Calculated properties

Crystal, Space group, Functional, Computed least direct gap [eV]
Pb6SiO8, #159, hybrid DFT (HSE06), 3.59